Computed values

Formula; Space group; System; Method; Remark; Result
NaCsTe; P4/nmm, no. 129; -; G0W0 from r2SCAN (with r2SCAN's spin-orbit coupling added); -; "smallest direct bandgap in single-shot GW (G₀W₀) with spin–orbit effects 3.71 eV; calculated G₀W₀+SOC gap difference Eg(direct) − Eg(fundamental) 0.10 eV"
Ti6C2O; P4_2/mnm, no. 136; -; DFT (r2SCAN); -; magnetization M 0.0 μ_B/atom
Al4SrO7; C2/c, no. 15; (31-1)-oriented surface; r2SCAN+rVV10; about 0.4 eV less on a face of like energy; "VBM depth below vacuum (semi-local functional) 7.26 eV; semi-local DFT electron affinity (EA) 2.84 eV"
SnTa53; Pm-3m, no. 221; spin polarisation off; DFT (r2SCAN); -; formation energy 0.0 eV/atom